DFT results

CaLa2Y3Te6 (#12) | r²SCAN+rVV10 | modulus of the lanthanum nuclear quadrupole coupling e²Qq/h 2.87 MHz | highest La NQR frequency 0.615 MHz
EuMnOSe (#36) | DFT (r2SCAN) | O 2p orbital occupancy per atom 5.0 | normalized first moment of the occupied O 2p projected density of states about the VBM -5.52 eV | Se 4p orbital occupancy per atom 4.8 | normalized first moment of the occupied Se 4p projected density of states about the VBM -4.27 eV